Simulation summary

Fe2P-type Pt2Ge (space group P-62m), (11-21) surface, slab: large by learned potential, on a structure that it relaxed and DFT didn't → machine-learning force field (MLFF) adsorption energy ΔE_ads of O at a geometry relaxed only with the MLFF 1.34 eV, OH adsorption energy from a machine learning potential (structure relaxed with that potential, not DFT) 0.15 eV, MLIP adsorption energy of O relative to that of OH (MLIP-relaxed structure, no DFT relaxation) 1.19 eV
Hf6 Mg1 N3 S6 (space group No. 162), (0001) face, slab: large by learned potential, on a structure that it relaxed and DFT didn't → machine-learning force field (MLFF) adsorption energy ΔE_ads of O at a geometry relaxed only with the MLFF 1.57 eV
Mo3 Ta2 W4 (space group No. 129), (110) face by learned potential, on a structure that it relaxed and DFT didn't → machine-learning force field (MLFF) adsorption energy ΔE_ads of O at a geometry relaxed only with the MLFF -1.99 eV
B2 Ir1 (space group No. 59), (110) face by learned potential, on a structure that it relaxed and DFT didn't → machine-learning force field (MLFF) adsorption energy ΔE_ads of O at a geometry relaxed only with the MLFF -0.39 eV, CO adsorption energy from a machine learning potential (structure relaxed with that potential, not DFT) -1.26 eV, MLIP adsorption energy of O relative to that of CO (MLIP-relaxed structure, no DFT relaxation) 0.87 eV
TaWSb (space group P4/nmm), (001) surface, slab: large by learned potential, on a structure that it relaxed and DFT didn't → machine-learning force field (MLFF) adsorption energy ΔE_ads of O at a geometry relaxed only with the MLFF 1.43 eV
B17 Hf10 Pt3 (space group No. 63), (010) face by learned potential, on a structure that it relaxed and DFT didn't → machine-learning force field (MLFF) adsorption energy ΔE_ads of O at a geometry relaxed only with the MLFF -0.68 eV
Ge1 In2 N4 Zn1 (space group No. 31), (110) face by learned potential, on a structure that it relaxed and DFT didn't → machine-learning force field (MLFF) adsorption energy ΔE_ads of O at a geometry relaxed only with the MLFF 2.15 eV, machine-learning force field (MLFF) adsorption energy ΔE_ads of S at a geometry relaxed only with the MLFF -0.79 eV, E_ads(O) − E_ads(S) from an MLIP (MLIP-relaxed structure, no DFT relaxation) 2.94 eV
Ag2 Ni1 Pt2 (space group No. 166), (0001) face, slab: large by learned potential, on a structure that it relaxed and DFT didn't → machine-learning force field (MLFF) adsorption energy ΔE_ads of O at a geometry relaxed only with the MLFF 2.59 eV, OOH adsorption energy from a machine learning potential (structure relaxed with that potential, not DFT) 4.44 eV, MLIP adsorption energy of O relative to that of OOH (MLIP-relaxed structure, no DFT relaxation) -1.85 eV
Ge1 Mn1 (space group No. 194), (10-10) face, slab: large by learned potential, on a structure that it relaxed and DFT didn't → machine-learning force field (MLFF) adsorption energy ΔE_ads of O at a geometry relaxed only with the MLFF 0.63 eV
Al3 C4 Hf2 (space group No. 194), (0001) face by learned potential, on a structure that it relaxed and DFT didn't → machine-learning force field (MLFF) adsorption energy ΔE_ads of O at a geometry relaxed only with the MLFF -1.62 eV
MgCr2Pt9 (space group P4/mmm), (113) surface by learned potential, on a structure that it relaxed and DFT didn't → machine-learning force field (MLFF) adsorption energy ΔE_ads of O at a geometry relaxed only with the MLFF 0.52 eV, CO adsorption energy from a machine learning potential (structure relaxed with that potential, not DFT) -1.62 eV, MLIP adsorption energy of O relative to that of CO (MLIP-relaxed structure, no DFT relaxation) 2.14 eV
Ga2 Ru3 Sb5 (space group No. 217), (100) face by learned potential, on a structure that it relaxed and DFT didn't → machine-learning force field (MLFF) adsorption energy ΔE_ads of O at a geometry relaxed only with the MLFF -0.02 eV, machine-learning force field (MLFF) adsorption energy ΔE_ads of S at a geometry relaxed only with the MLFF -1.66 eV, E_ads(O) − E_ads(S) from an MLIP (MLIP-relaxed structure, no DFT relaxation) 1.64 eV